{"compound": "tetragonal Ge1 Pd1 Ti1", "space_group": "P4/nmm", "method": "DFT-LDA", "density of states within about 0.2 eV of the Fermi level [states/eV per atom]": 0.791}
{"compound": "MoSi3C4", "space_group": "P3m1", "method": "GFN1-xTB (tight binding)", "density of states within about 0.2 eV of the Fermi level [states/eV per atom]": 0.437}